DFT results

When Cl1 Ge1 Zn1 in P-3m1 is calculated with r2SCAN+rVV10, the net magnetic moment is 0.0 μB per atom. When Cl1 F1 Hg2 I2 in Cm is calculated with rev-vdW-DF2, the volume is 30 Å³ per atom.